First-principles data

HSE06 hybrid DFT gives N incorporated on the O sublattice complexed with the Al vacancy in θ-Al2O3 (C2/m) (remark: N_O–v_Al(-4) may not be converged; N_O–v_Al can rearrange into a lower defect; v_Al(-3) may not be converged) a binding energy (positive if they attract) (N_O(-1) + v_Al(-3) → N_O–v_Al(-4)) of -1.31 eV.

r2SCAN meta-GGA gives Ge incorporated on the Ga sublattice complexed with Ti incorporated on the Ga sublattice in beta-Ga2O3 (C2/m) a binding energy (positive if they attract) (Ge_Ga(+1) + Ti_Ga(+1) → Ge_Ga–Ti_Ga(+2)) of -0.30 eV and a binding energy (positive if they attract) (Ge_Ga(+1) + Ti_Ga(0) → Ge_Ga–Ti_Ga(+1)) of 0.03 eV.

HSE06 hybrid DFT gives Cl incorporated on the Se sublattice complexed with Ta incorporated on the W sublattice in 2H-WSe2 a binding energy (positive if they attract) (Fermi level at the valence band's top) of 0.70 eV, a binding energy (positive if they attract) (Fermi level at mid-gap) of 0.70 eV, a binding energy (positive if they attract) (Fermi level at the conduction band's bottom) of 0.50 eV and a binding energy (positive if they attract) (between neutral defects) of 1.95 eV.

PBE0 gives As incorporated on the Si sublattice complexed with an O interstitial in alpha-quartz SiO2 a binding energy (positive if they attract) (As_Si(+1) + O_i(0) → As_Si–O_i(+1)) of 0.09 eV, a binding energy (positive if they attract) (As_Si(+1) + O_i(-1) → As_Si–O_i(0)) of 1.96 eV and a binding energy (positive if they attract) (As_Si(0) + O_i(-1) → As_Si–O_i(-1)) of 3.54 eV.

HSE06 hybrid DFT gives C incorporated on the O sublattice complexed with Si incorporated on the Hf sublattice in monoclinic HfO2 (remark: some electrons of Si_Hf(-2) may be the host's own) a binding energy (positive if they attract) (Fermi level at the conduction band's bottom) of -0.35 eV.

HSE06 hybrid DFT gives N in an interstitial position complexed with O in an interstitial position in 4H-SiC (remark: N_i–O_i can rearrange into a lower defect; the host may rearrange around N_i–O_i(+1); N_i can rearrange into a lower defect) a binding energy (positive if they attract) (N_i(+1) + O_i(0) → N_i–O_i(+1)) of 2.14 eV.

HSE06 hybrid DFT gives Si incorporated on the La sublattice complexed with Si incorporated on the La sublattice in A-La2O3 a binding energy (positive if they attract) (Si_La(+1) + Si_La(+1) + h⁺ → Si_La–Si_La(+3)) of 0.29 eV, a binding energy (positive if they attract) (Si_La(+1) + Si_La(+1) → Si_La–Si_La(+2)) of -0.10 eV and a binding energy (positive if they attract) (Si_La(-1) + Si_La(+1) → Si_La–Si_La(0)) of 0.67 eV.

HSE06 hybrid DFT gives N incorporated on the O sublattice complexed with Y incorporated on the Ge sublattice in alpha-quartz GeO2 (P3121) (remark: N_O–Y_Ge can rearrange into a lower defect; the host may rearrange around N_O–Y_Ge(+1); Y_Ge can rearrange into a lower defect) a binding energy (positive if they attract) (Fermi level at mid-gap) of 0.52 eV.

r2SCAN meta-GGA predicts that S incorporated on the P sublattice complexed with Zn incorporated on the Ga sublattice in 3C-GaP has a binding energy (positive if they attract) (S_P(+1) + Zn_Ga(-1) → S_P–Zn_Ga(0)) of 0.60 eV.

r2SCAN meta-GGA predicts that Y on Zr's site next to a vacancy of O in HfZrO4 (Pc) (an ordered alloy) has a binding energy (positive if they attract) (Y_Zr(0) + v_O(+2) → Y_Zr–v_O(+2)) of 0.46 eV, a binding energy (positive if they attract) (Y_Zr(-1) + v_O(+2) → Y_Zr–v_O(+1)) of 0.63 eV, a binding energy (positive if they attract) (Y_Zr(-1) + v_O(+1) → Y_Zr–v_O(0)) of 0.51 eV, a binding energy (positive if they attract) (Y_Zr(-1) + v_O(0) → Y_Zr–v_O(-1)) of -0.04 eV and a binding energy (positive if they attract) (Y_Zr(-1) + v_O(-2) → Y_Zr–v_O(-3)) of -0.23 eV.

r2SCAN meta-GGA predicts that C incorporated on the Si sublattice complexed with Ge incorporated on the Si sublattice in beta-Si3N4 (remark: the host may rearrange around C_Si–Ge_Si(-4); some electrons of C_Si–Ge_Si(-4) may be the host's own; C_Si–Ge_Si(-4) may not be converged) has a binding energy (positive if they attract) (C_Si(-2) + Ge_Si(-2) → C_Si–Ge_Si(-4)) of -0.44 eV.

HSE06 hybrid DFT gives Cl incorporated on the O sublattice complexed with Ge incorporated on the Zr sublattice in m-ZrO2 (remark: Cl_O–Ge_Zr(+5) may not be converged; the host may rearrange around Cl_O–Ge_Zr(+5); the host may rearrange around Cl_O(+3)) a binding energy (positive if they attract) (Cl_O(+3) + Ge_Zr(+1) + h⁺ → Cl_O–Ge_Zr(+5)) of 1.05 eV.